Formula; System; Functional; Remark; Result
(001)-oriented polar orthorhombic HfO2 (space group Pca2_1) between short-circuited (110)-oriented molybdenum electrodes; body-centred cubic Mo strained onto a film of 8 cation planes, atomically abrupt contacts, single-domain state, zero of polarisation at cubic fluorite; r2SCAN+rVV10; not checked against measurements; normalized out-of-plane polarization P/P_bulk in the middle of the film 105 %
In-Ga-Zn oxide (amorphous, 4:1:1 metal atomic ratio); "O atom (bonded to 4 In; 2.44 Å from the defect) at an O vacancy holding two H (charge 0; as two H on metals; the missing O was bonded to 3 In and 1 Ga; nearest metals In at 2.2 Å, In at 2.2 Å, In at 2.2 Å, Ga at 2.3 Å and In at 3.1 Å)"; r²SCAN; "such values missed their lab check; a learned potential made the glass"; "¹⁷O quadrupolar coupling constant C_Q 2.20 MHz; ηQ 0.64"
gas-phase dissociation AlCl2(OEt)⁻ → AlCl2⁻ + OEt; -; ωB97M-V//ωB97X-D3(BJ); "not checked against measurements; a structure keeps a stray imaginary mode"; dissociation energy D_0 3.21 eV
H at the Σ5 (210)[001] symmetric tilt grain boundary in fcc Cu; interstitial, 3.5 solute atoms per nm²; r²SCAN; -; "minimum H-Cu distance 1.80 angstrom; net Bader charge of the H solute atom -0.29 e; additional expansion perpendicular to the boundary plane vs. the clean boundary 0.09 angstrom"
isolated neutral As–W diatomic system; collision: head-on, energy: CM frame, electronic state: lowest found; scalar-relativistic ωB97M-V; not checked against measurements; "distance of closest approach at 300 eV 0.899 angstrom; distance of closest approach at 1000 eV 0.669 angstrom; distance of closest approach at 3000 eV 0.4942 angstrom"
amorphous TiO2 film surface with an areal OH density of 4.1/nm²; ethanol adsorbed, in-plane cell area 1.46 nm²; r2SCAN+rVV10; one patch of a glass that a learned potential made; "closest O···Ti contact, O of the molecule to Ti of the surface 2.09 angstrom; closest H···O contact, H of the molecule to O of the surface 1.60 angstrom; largest relative O–H bond length change (elongation) in the adsorbed molecule 4 %; net Bader charge of the adsorbed molecule 0.07 e"
H2S-adsorbed α-cristobalite SiO2 (101) surface, 4.9 single silanol groups/nm²; molecular adsorbate, areal density 0.61 nm⁻²; r2SCAN+rVV10; this method missed its lab check; adsorption energy E_ads (negative = exothermic) -0.41 eV
a rearranged form of fluorinated monoclinic HfO2(-111), with F, after replacing 0.8 O per nm² by 2 F each; 1.31 nm² cell; r2SCAN+rVV10; a rebuilt layer, which a real surface needn't reach; vacuum potential energy step change from the unmodified surface, relative to the deep-slab potential 0.46 eV
CH adlayer on the Mo/Si-terminated (110) surface of tetragonal MoSi2; slab cell with a surface area of 1.25 nm²; RPBE//rev-vdW-DF2; "not checked against measurements; the surface itself rearranges"; adlayer formation energy per adsorbate at 8.8/nm², with gaseous CH4 and H2 as reference states 1.90 eV
isolated neutral Ga–Hf diatomic system; collision: head-on, energy: CM frame, electronic state: lowest found; scalar-relativistic LDA; not checked against measurements; "distance of closest approach at 300 eV 0.874 angstrom; distance of closest approach at 1000 eV 0.656 angstrom; distance of closest approach at 3000 eV 0.4805 angstrom"
t-ZrO2; Fe_i; r2SCAN with HSE06 band edges; "a lower state may be missing; such peaks were too low in GaN"; Eem (radiative e⁻ capture, initial charge +3) 2.15 eV
amorphous InGaZnO4; "In atom (neighbours O at 2.06, 2.11, 2.12, 2.22 and 2.51 Å; nearest metal Ga at 2.94 Å; 5.33 Å from the defect) at an O vacancy (charge +1; the missing O was bonded to 1 In, 1 Ga and 2 Zn; nearest metals Ga at 1.9 Å, Zn at 2.0 Å, In at 2.5 Å, Zn at 2.6 Å and Zn at 3.3 Å)"; r²SCAN; "not checked against measurements; a learned potential made the glass; it may ionize in a larger cell; this method's Ga and In couplings were 30 to 70% too small in two measured radicals; the isotropic part lacks core polarization; this form is never the stable one in HSE06"; "isotropic hyperfine constant A_iso of ¹¹⁵In 161 MHz; A_min(¹¹⁵In) (hyperfine principal value of smallest magnitude) 160 MHz; A_mid(¹¹⁵In) (hyperfine principal value of intermediate magnitude) 160 MHz; largest-magnitude principal value of the ¹¹⁵In hyperfine tensor 164 MHz"
amorphous InGaO_x (In/Ga = 1/1); "O atom (neighbours Ga at 1.91 Å (which has 5 O), In at 2.09 Å (4 O), In at 2.13 Å (5 O); 3.06 Å from the defect) at an O vacancy (charge 0; the missing O was bonded to 2 In and 1 Ga; nearest metals In at 1.8 Å, In at 2.3 Å, Ga at 3.0 Å, Ga at 3.1 Å and Ga at 3.3 Å), 1 eV smearing, energy calibration from the experimental ZnO peak position"; r2SCAN with half a core hole; "not checked against measurements; a learned potential made the glass"; "O K-edge σ_abs at peak 1 of 3 0.94 Mb; absolute height of the 2nd of 3 peaks in the oxygen K-edge absorption spectrum 0.86 Mb; O K-edge XAS peak height (absolute cross section, 3rd of 3 peaks) 0.80 Mb"
isolated neutral Tc–Bi diatomic system; lowest-lying state found, measured from the free-atom dissociation limit; scalar-relativistic r2SCAN; not checked against measurements; "potential energy of interaction with the atoms 0.9 Å apart 480.7 eV; potential energy of interaction with the atoms 1 Å apart 307.6 eV; potential energy of interaction with the atoms 1.1 Å apart 201.5 eV"
isolated neutral O–Cs diatomic system; putative electronic ground state; scalar-relativistic r2SCAN; -; "HOMO level at 0.5 Å separation -2.76 eV; HOMO level at 0.6 Å separation -3.31 eV; HOMO level at 0.7 Å separation -3.05 eV; HOMO level at 0.8 Å separation -2.75 eV; HOMO level at 0.9 Å separation -2.56 eV; HOMO level at 1 Å separation -2.51 eV"
third transition state (TS3) in the mechanism by which HF breaks the Si–O bond of Si(OSiH3)(OH)2-OSiH3 (a cluster representing SiO2) in water; "4 further explicit waters, etchant at 1 mol/L, associative path; at this point: Si-O breaks"; B3LYP-D4/C-PCM; -; "Si-O bond distance (bond to the leaving group) 2.141 angstrom; imaginary-mode frequency νi (magnitude) 67 1/cm"